formula	case	method	remark	⁶⁷Zn quadrupolar coupling constant C_Q [MHz]	electric-field-gradient (EFG) asymmetry η
amorphous InGaZnO4	Zn atom (bonded to 4 O; to 5 O without the defect; 3.06 Å from the defect) at an O vacancy (charge +2; the missing O was bonded to 2 In and 1 Ga; nearest metals Ga at 2.4 Å, In at 2.5 Å, In at 2.5 Å, Ga at 3.0 Å and Zn at 3.1 Å)	DFT (r2SCAN)	such values missed their lab check; a learned potential made the glass	30.8	0.68